1. Sr4Pd3Au5Sn2Ge6 in Fmm2: DFT-r2SCAN D_calc 8.918 g cm⁻³, mean nearest-neighbour (NN) spacing 2.730 Å, a-axis length 8.966 Å, b-axis lattice constant 8.977 Å, lattice constant c 21.54 Å, average distance between Pd and its 4 nearest neighbours 2.588 Å
2. Ta2NbO6 in P4_2/mnm: DFT-r2SCAN a-axis length 4.945 Å, lattice constant c 8.693 Å
3. Au3Ag3In2 in P3m1, (11-20)-oriented surface, film thickness 7.4 Å: DFT-PBEsol work function 4.36 eV
4. W3Pt11 in Pm, neutral missing tungsten atom (site 2 of 2), periodic cell with 28 atoms: DFT-r2SCAN mean radial displacement of the defect's first coordination shell (positive outward) 0.018 Å, largest atomic shift in the host crystal 0.066 Å
5. Au5Al, (10-10) surface slab, ~13 Å slab cut parallel to {11-20} of the hexagonal parent structure, with Hg occupying the outermost Au sites: DFT-PBEsol work function 4.56 eV
6. Sn2SSe in R3m, neutral sulfur-on-selenium antisite, supercell size: 28 atoms, reference: pure elements: rVV10 ΔEf -0.24 eV
7. epsilon-iron monosilicide, copper substituting for silicon, 1 in every 16 substituted: r²SCAN+rVV10 (remark: doubtful: the cells may be in different spin or electronic states, so their differences needn't come from the stated change) substitution energy E_sub 1.45 eV
8. KNaHg2Br6 in R-3, (11-20) surface, 7.1 Å film: DFT (LDA) (remark: doubtful: it includes the strain energy of another functional's geometry) E_surf 0.25 J/m^2
9. Ba4SnSi2Ge9 in Cm: DFT-HSE06 calculated bandgap 0.00 eV
10. Y4SiSe3 in I4/mmm, neutral silicon-on-selenium antisite (site 2 of 2), supercell size: 32 atoms, reference: pure elements: r²SCAN+SOC ΔEf 1.98 eV
11. AgPS in Pnma, (100) surface, 11.8 Å film: optB88-vdW (remark: doubtful: it includes the strain energy of another functional's geometry) E_surf 0.41 J/m^2
12. Sc4PdNi2Cu in R-3m, Cd substituting for Pd, 1 in 4: DFT-r2SCAN substitution energy E_sub 1.64 eV
13. Sc6Sn2O in Fm-3m, (111)-oriented surface, film thickness 20.5 Å: DFT-r2SCAN E_surf 1.19 J/m^2
14. Ba2CuN2 in I4/mmm, Rb substituting for Ba, 1 in 10: DFT-r2SCAN a-axis length 4.053 Å, lattice constant c 13.05 Å, ⟨dNN⟩ (dopant site, 5-fold coordination) 3.039 Å, atomic volume change ΔΩ/Ω0 0.423 %
15. CrMn2Al in P4/mmm, neutral Cr vacancy, 32-atom cell, from the pure elements: DFT-PBEsol (remark: doubtful) ΔEf 2.88 eV
16. Pb4AsI5 in C2/m: DFT-r2SCAN E_f -0.73 eV atom⁻¹
17. V2CoPd in P4/mmm, (110) surface, 5.5 Å film: r²SCAN+rVV10 E_surf 2.78 J/m^2
18. RuRh2Co2Al5 in P2/m: PET-OMat-S (machine-learned potential) volume per atom 12.8 Å³/atom
19. quadruple perovskite BiMn7O12 in Cm, neutral missing oxygen atom (site 4 of 8), supercell size: 40 atoms, reference: pure elements: DFT-PBEsol ΔEf 3.93 eV
20. Au7Cu2 in P-62m: PET-OMAD-S (machine-learned potential) volume per atom 15.9 Å³/atom
21. TiV2C2 in Immm, (010) surface, 4.0 Å film: DFT-PBEsol E_surf 2.59 J/m^2
22. L12 Fe3Pt in Pm-3m, antimony substituting for platinum, 1 in every 8 substituted: DFT-PBEsol (remark: doubtful) total spin moment per cell 61.71 μ_B
23. TiW6 in R-3m, tantalum substituting for titanium, 1 in every 4 substituted: SevenNet-0 (machine-learned potential) substitution energy E_sub 0.13 eV
24. Ba2CuGeSi2 in Fmmm: BEEF-vdW electronic DOS in a window of about ±0.4 eV centered on the Fermi energy 0.352 states/eV per atom